orthorhombic MgNiCoO₄ (Imma, no. 74) by r²SCAN+U -> formation energy per atom -1.66 eV atom⁻¹